Calculated properties

Ni3Sb(PO4)4 (Pm) by r2SCAN+U -> net spin moment (with spin-orbit coupling) 5.00 μB per formula unit
Ca2LaNi3Pt6 (R-3m, No. 166) by r²SCAN -> net spin moment (with spin-orbit coupling) 1.64 μB per formula unit
Sr3Ca4Bi4 (Immm, No. 71) by r2SCAN+rVV10 -> net spin moment (with spin-orbit coupling) 1.99 μB per formula unit
Y3RhSn2 (Pnma) by r²SCAN -> net spin moment (with spin-orbit coupling) 0.32 μB per formula unit
Ra3GaO5 (I4/mcm, No. 140) by r²SCAN -> net spin moment (with spin-orbit coupling) 0.95 μB per formula unit
AcScZn2Al2 (P-3m1, No. 164) by r²SCAN -> net spin moment (with spin-orbit coupling) 0.13 μB per formula unit
Ba5Au2Ga (I4/mcm, No. 140) by r²SCAN -> net spin moment (with spin-orbit coupling) 0.46 μB per formula unit
Y6IrTe2 (P-62m, No. 189) by r2SCAN+rVV10 -> net spin moment (with spin-orbit coupling) 0.50 μB per formula unit
Ba3SrPt3 (R-3, No. 148) by r²SCAN -> net spin moment (with spin-orbit coupling) 0.21 μB per formula unit
Y3Sc3NiTe2 (P-62m, No. 189) by r²SCAN -> net spin moment (with spin-orbit coupling) 0.60 μB per formula unit
Cs3U2Ge2O11 (P21/c, No. 14) by r2SCAN+U -> net spin moment (with spin-orbit coupling) 0.94 μB per formula unit
Ta3Ru2 (P4/mmm) by r²SCAN -> net spin moment (with spin-orbit coupling) 0.55 μB per formula unit